{"compound": "ScAuGe", "space_group": "F-43m", "method": "DFT (r2SCAN)", "bulk modulus B [GPa]": 108}
{"compound": "FrCdCmTe3", "space_group": "Cmcm", "method": "r2SCAN+rVV10", "total moment μ_tot [μB per formula unit]": 0.00}
{"compound": "Nb5Co4P4", "space_group": "I4/m", "method": "DFT (r2SCAN)", "mean atomic volume [Å^3/atom]": 13.2}
{"compound": "orthorhombic YInS3", "space_group": "#40", "method": "r2SCAN+rVV10", "mean atomic volume [Å^3/atom]": 27.1}
{"compound": "Fe3GaAl", "space_group": "R-3m", "method": "DFT (r2SCAN)", "average net Bader charge per Fe atom [e]": -0.50, "average net Bader charge per Ga atom [e]": 0.06, "average net Bader charge per Al atom [e]": 1.45}
{"compound": "rhombohedral Mg2CrTi3S8", "space_group": "#166", "method": "DFT (r2SCAN)", "elastic stiffness C11 [GPa]": 125, "elastic stiffness C12 [GPa]": 59.9, "elastic stiffness C13 [GPa]": 56.4, "elastic stiffness C33 [GPa]": 145, "elastic stiffness C44 [GPa]": 18.0, "elastic stiffness C14 [GPa]": 7.4}
{"compound": "tetragonal InGa2Sn", "space_group": "#123", "method": "DFT (r2SCAN)", "bulk modulus B [GPa]": 51}
{"compound": "NaLiMgO2", "space_group": "P3m1", "method": "r2SCAN shifted to the HSE06 gap", "index of refraction at 589 nm for light polarized perpendicular to the c-axis": 1.62, "refractive index along the c axis at 589 nm": 1.67}
{"compound": "Sc6Se5S", "space_group": "C2/m", "method": "DFT (r2SCAN)", "elastic stiffness C11 [GPa]": 148, "elastic stiffness C12 [GPa]": 47.6, "elastic stiffness C13 [GPa]": 57.7, "elastic stiffness C22 [GPa]": 146, "elastic stiffness C23 [GPa]": 56.0, "elastic stiffness C33 [GPa]": 142}
{"compound": "monoclinic TlOsOBr4", "space_group": "#12", "method": "r2SCAN+rVV10", "Tl 6s PDOS at EF (states/eV/Tl atom)": 0.25, "Tl 6p PDOS at EF (states/eV/Tl atom)": 0.023, "Os 5d PDOS at EF (states/eV/Os atom)": 0.89, "O 2p PDOS at EF (states/eV/O atom)": 0.18, "Br 4p PDOS at EF (states/eV/Br atom)": 0.28}
{"compound": "hexagonal ScZnSn", "space_group": "#194", "method": "DFT (r2SCAN)", "real permittivity ε′ at 633 nm": 2.9, "imaginary part of the dielectric function at 633 nm": 24}
{"compound": "rhombohedral NiScF6", "space_group": "#148", "method": "r2SCAN+U", "theoretical bandgap energy [eV]": 1.83}
{"compound": "Pd3AuZn6", "space_group": "P21/m", "method": "DFT (r2SCAN)", "density of states at the Fermi energy [per eV per atom]": 0.30}
{"compound": "tetragonal Y4GeTe3", "space_group": "#139", "method": "r2SCAN+rVV10", "nearest-neighbour Y–Ge distance [Å]": 2.83, "nearest-neighbour Y–Te distance [Å]": 3.03}
{"compound": "monoclinic Mg2ScTa3N6", "space_group": "#12", "method": "hybrid DFT (HSE06)", "theoretical energy gap including spin-orbit interaction [eV]": 0.00}
{"compound": "orthorhombic Ho2Ni2Pb", "space_group": "#65", "method": "DFT (r2SCAN)", "density of states at the Fermi energy [per eV per atom]": 0.58}